First-principles data

Nb(110) surface, d$_{slab}$ = 4.7 Å by revPBE (remark: doubtful: it includes the strain energy of another functional's geometry) → surface energy 2.01 J/m2; vs measured: Nb (Im-3m): mean surface energy = 2.1 J/m² (high temperature, near melting point)
L10 FeNi(101) surface, d$_{slab}$ = 10.1 Å by r²SCAN (remark: doubtful: it includes the strain energy of another functional's geometry) → surface energy 2.36 J/m2
TiBrCl(100) surface (P4/nmm, #129), d$_{slab}$ = 9.2 Å by SevenNet-l3i5 (machine-learned potential) (remark: doubtful: the cells may differ in a second way, such as a distortion that only some of them made, so their differences needn't come from the stated change) → surface energy -0.25 J/m2
ZnRhIrGe(110) surface (F$\bar{4}$3m, #216), d$_{slab}$ = 8.6 Å by AM05 (remark: doubtful: it includes the strain energy of another functional's geometry) → surface energy 1.46 J/m2
Mo(111) surface, d$_{slab}$ = 9.9 Å by revPBE (remark: doubtful: it includes the strain energy of another functional's geometry) → surface energy 2.85 J/m2; vs measured: Mo (Im-3m): mean surface energy = 1.96 J/m² (solid-vapor, at the melting point)
VZrP(001) surface (Pnma, #62), d$_{slab}$ = 7.8 Å by PET-MAD-S 1.6 (machine-learned potential) → surface energy 2.44 J/m2
trirutile-type Ta$_{2}$MgO$_{6}$(001) surface, d$_{slab}$ = 9.2 Å by PET-OMAD-S (machine-learned potential) → surface energy 2.12 J/m2
ordered Mg$_{0.8}$Zn$_{0.2}$O(100) surface (C2/m, #12), d$_{slab}$ = 8.6 Å by SevenNet-l3i5+D3(BJ) (machine-learned potential) → surface energy 3.29 J/m2
Au(001) surface, d$_{slab}$ = 4.2 Å by CHGNet 0.3.0 (machine-learned potential) → surface energy 0.43 J/m2; vs measured: Au (fcc, Fm-3m): mean surface energy = 1.4 J/m² (solid surface tension)
PtAu3 (C2/m), (010) surface, 7.1 Å film by RPBE (remark: doubtful: it includes the strain energy of another functional's geometry) → surface energy 1.14 J/m2
ordered Na$_{0.5}$Li$_{0.5}$AlO$_{2}$(010) surface (C2/m, #12), d$_{slab}$ = 4.3 Å by PBEsol → surface energy 1.97 J/m2
NiSi(001) surface (Pmmn, #59), d$_{slab}$ = 14.0 Å by PET-OMat-S (machine-learned potential) → surface energy 1.90 J/m2
Cd2Zn3Se2Te3 (R3m), (11-20) surface, 6.6 Å film by PBE → surface energy 0.22 J/m2
hexagonal Pd$_{2}$As(10$\bar{1}$0) surface, d$_{slab}$ = 11.6 Å by r²SCAN → surface energy 0.88 J/m2
tetragonal MoGe$_{2}$(110) surface, d$_{slab}$ = 11.8 Å by PET-OMAD-S (machine-learned potential) → surface energy 1.61 J/m2
CrAuO$_{2}$(11$\bar{2}$0) surface (R$\bar{3}$m, #166), d$_{slab}$ = 9.1 Å by PET-OMat-S (machine-learned potential) → surface energy 1.24 J/m2